Calculated properties

the (100) BaCuS3 surface (space group P21, #4) (terminated by Cu over 2 S) was studied in r²SCAN+rVV10, where its specific surface energy equals 0.53 J/m^2.
Within r2SCAN, the (0001) AsSc2Se surface (space group P63/mmc, #194) (terminated by half a layer of Se over Sc) is found to have a specific surface energy of 1.21 J/m^2.
Within r2SCAN, the (100) PtSrZn surface (space group Pnma, #62) (terminated by Sr over Zn) is found to have a specific surface energy of 0.87 J/m^2.
the (101) EuGa3Pd surface (space group Cmcm, #63) (terminated by Ga over EuPdGa) was studied in r2SCAN, where its specific surface energy equals 1.17 J/m^2.
the (001) L10 PtV surface (terminated by half a layer of Pt over V) was studied in r2SCAN, where its specific surface energy equals 2.54 J/m^2.
The (100) surface of Y3Ir2Ge3 (space group Cmcm) (ending in Y3Ir2Ge3 over Y3Ir2Ge3) was studied in r2SCAN, where its specific surface energy equals 1.65 J/m^2.
the (11-1) MnNa2O8S2 surface (space group C2/c, #15) (terminated by Na over O, O and SO2) was studied in r²SCAN+U, where its specific surface energy equals 0.42 J/m^2.
The (010) surface of SrIr2B2 (space group Fddd) (ending in B over SrIr2) was studied in r2SCAN, where its specific surface energy equals 1.78 J/m^2.
Within r2SCAN, the (001) surface of Ca2V2O7 (space group P-1) (ending in O over O and O) is found to have a specific surface energy of 0.63 J/m^2.
Within r2SCAN, the (102) monoclinic lanthanum vanadate surface (terminated by 2 O (out of LaVO4) over LaVO2 (out of LaVO4) and LaVO4) is found to have a specific surface energy of 0.77 J/m^2.
Within r2SCAN, the (10-14) magnesium hafnate surface (space group R-3, #148) (terminated by half a layer of O over 2 O and MgHf) is found to have a specific surface energy of 1.20 J/m^2.
Within r2SCAN, the (110) surface of V5Ge (space group Cmmm) (ending in half a plane of Ge over V) is found to have a specific surface energy of 2.54 J/m^2.